DFT results

compound; space group; theory; real part of the relative permittivity at 633 nm; ε2 at 633 nm
InHg2Au2PdLa3; Amm2, no. 38; r2SCAN; -8.0; 15
NiHo2Ge6; Amm2, no. 38; r2SCAN; -0.42; 24
SnMg; Pmmn, no. 59; r2SCAN; -3.4; 44
RhLaGeF; P4/nmm, no. 129; r2SCAN; 2.9; 17
RhIrPt; I4mm; r2SCAN; -28; 33
La3N2Se; P-3m1, no. 164; r2SCAN; 3.8; 0.82
SnRhBaGe; P4/nmm, no. 129; r2SCAN; -6.8; 14
Au2MnMg; P4/mmm, no. 123; r2SCAN; -6.4; 19
Al3PtY3Si2; P-62m, no. 189; r2SCAN; 8.8; 21
SrIrAuGa2; P4/nmm; r2SCAN; -8.0; 19
In3Pd2RuMg3; P-62m, no. 189; r2SCAN; -7.6; 16
Sn3AuSe4; I4/mmm, no. 139; r²SCAN+rVV10; 2.6; 39